MgAu2O4 [I41]; Meep, on r²SCAN with the gap of HSE06; wire grid polarizer contrast ratio at 193 nm 31.5 dB; wire-grid polarizer transmittance at 193 nm 28 %
CsCuO [I4/mmm], temperature: 300; r²SCAN+U; largest eigenvalue of κ_lat (r2SCAN+U, phonon BTE, T = 300 K) 1.35 W/(m·K); κl,avg (300 K, isotopically pure, BTE, r²SCAN+U) 1.26 W/(m·K); relative weight of four-phonon processes in the scattering of heat-conducting phonons at 300 K (r2SCAN+U Boltzmann transport) 12.0 %; phonon mean free path at 50% cumulative lattice thermal conductivity at 300 K (BTE, r2SCAN+U) 13.8 nm; r2SCAN+U phonon thermal conductivity in the a direction at 300 K from Boltzmann transport theory 1.21 W/(m·K); lattice thermal conductivity along the b axis at 300 K (BTE, r2SCAN+U) 1.21 W/(m·K)
Ra3Sn2O5S2 [I4/mmm]; HSE06; calculated band gap Eg 1.22 eV
Y2TaC2 [P-3m1]; r²SCAN+D4; bulk modulus K 114 GPa
Fe4Co4GaAl4Si3 [P-43m]; r2SCAN; net magnetization 0.00 μB/atom
Ta2NbVIr4Ge4 [I-42m]; r2SCAN; bulk modulus K 209 GPa
(40-41)-oriented TiTa3N4 surface [P-6m2]; PBEsol; γ_surf 2.90 J m-2
(101)-oriented AgCu2TaSe4 surface [P-42m]; r2SCAN; γ_surf 0.52 J m-2